Computed values

* TiMoNiRu5 [Pmm2]: LDA E_form -0.1 eV per atom
* Co2 Fe1 Pd1 [No. 123]: WC (remark: doubtful: it includes the strain energy of another functional's geometry) E_form 0.0 eV per atom